Simulation summary

Formula, Symmetry, Case, Method, Calculated least direct gap [eV]
Si2ON2, I4/m, ISPIN = 1, r2SCAN, 5.52